Calculated properties

A surface Ti atom (bonded to 3 O, and to 3 O of the adsorbate; 0.9 Å above the adsorbate-free surface's top heavy atom) beside intact adsorbed O3 on O-terminated TiN(111) (1 ML of O on the sites of the next N layer, with H on one third of the O atoms) (θ = 1.08 nm⁻²) was studied in r2SCAN ΔSCF on r2SCAN+rVV10 geometries (remark: its lab check passed, but had no case like this; an idealized termination; its calibration, in a metal, may not carry over; at best metastable, as a reacted form is lower; a bond of the surface opens), where its core-level Ti 2p3/2 binding energy (from the Fermi level, calibrated to one measured line) equals 456.18 eV.
Within PBEsol ΔSCF on r2SCAN+rVV10 geometries, a Ti atom (in Cl2Ti; bonded to 2 Cl, and to 2 O of the surface) of the adsorbed product of the step O-H* + O-TiCl3* → (O)2TiCl2* + HCl (earlier: TiCl4 binds at O-H and loses Cl as HCl) on hydroxylated (001) face of anatase-phase TiO₂ bearing 4.7 terminal OH groups per square nanometer (θ = 0.78 nm⁻²) (remark: its lab check passed, but had no case like this; the real surface's full reconstruction is left out; its calibration, in a metal, may not carry over; the product may have lower forms; less sure for a transition metal in a compound) is found to have a core-level Ti 2p3/2 binding energy (from the vacuum level of the adsorbate-free surface, calibrated to one measured line) of 462.72 eV.
A surface Ti atom (bonded to 6 Si, and to 2 O of the adsorbate; 0.1 Å above the adsorbate-free surface's top heavy atom) beside intact adsorbed RuO4 on clean C54-TiSi₂(001) (θ = 0.64 nm⁻²) was studied in RPBE ΔSCF on r2SCAN+rVV10 geometries (remark: its lab check passed, but had no case like this; the thin slab distorts; the surface is metastable, as it has a lower form; partly dissociated, with a bond stretched by over 18%; its calibration, in a metal, may not carry over; at best metastable, as a reacted form is lower; a bond of the surface opens), where its core-level Ti 2p3/2 binding energy (from the Fermi level, calibrated to one measured line) equals 454.34 eV.
Within r2SCAN ΔSCF, a Ti atom (bonded to 5 N at 2.05 to 2.16 Å and 1 Cl at 2.43 Å; bonded to the added Cl; in the electrode's outer plane) at interstitial Cl (2.3 Å into the amorphous HfO2 from the electrode's outer plane) in a stack of TiN(001)/a-HfO₂/TiN(001) stack with 5.2 extra O atoms per nm² (remark: atoms' shifts narrowly missed their lab check; one small model of the interface; the stack has a lower, rebuilt form; includes a wider rearrangement of the stack) is found to have a core-level Ti 2p3/2 binding energy (from the Fermi level, calibrated to one measured line) of 455.73 eV and a core-level Ti 2p binding-energy shift (relative to the mean line inside the electrode without the defect) of 0.67 eV.